Simulation summary

Co replacing Sc at the coincidence interface between Al$_3$Sc(111) and Ti(0001), one solute atom per 0.87 nm², matched at 1:4 surface cells, rotated by 0°, Ti strained by -1.6% and -1.6% | RPBE (remark: not checked against measurements; an idealized interface, with no sites tried inside the Ti) | impurity segregation energy at the most favourable site with respect to a substitutional lattice site in bulk Al$_3$Sc (negative = exothermic): -0.98 eV
Ti substituting for Al at the coincidence interface of Al3Sc(111) with N-terminated WC-type TaN(0001), one solute atom per 0.87 nm², matched at 1:4 surface cells, rotated by 0°, TaN strained by -1.6% and -1.6% | DFT-PBEsol (remark: not checked against measurements; an idealized interface, with no sites tried inside the TaN; a lower, rearranged form isn't counted) | impurity segregation energy at the most favourable site with respect to a substitutional lattice site in bulk Al$_3$Sc (negative = exothermic): -1.44 eV
P substituting for Sc at the coincidence interface of Al$_3$Sc(111) with N-terminated TiN(111), substituting on the most open Sc site, one solute atom per 0.87 nm², matched at 1:4 surface cells, rotated by 0°, TiN strained by -3.4% and -3.4% | DFT-r2SCAN (remark: not checked against measurements; an idealized interface, with no sites tried inside the TiN) | energy change on moving the solute from a substitutional site in bulk Al$_3$Sc to the segregation site: -0.77 eV
Cu-for-Al substitution at the Al$_3$Sc(111)‖bilayer-graphene coincidence interface, substituting on the most compressed Al site, one solute atom per 0.87 nm², matched at 3:16 surface cells, rotated by 30°, graphene strained by 1.8% and 1.8% | r2SCAN+rVV10 (remark: not checked against measurements; an idealized interface, with no sites tried inside the graphene) | energy change on moving the solute from a substitutional site in bulk Al$_3$Sc to the segregation site: 0.46 eV